DFT results

When Mg2Sn4BiAs3 [Cm, no. 8] is calculated with LDA (remark: doubtful: it includes the strain energy of another functional's geometry), the mixing energy relative to MgSn2As2 and MgSn2Bi2 in the Cmc21 structure is 23.37 meV/atom.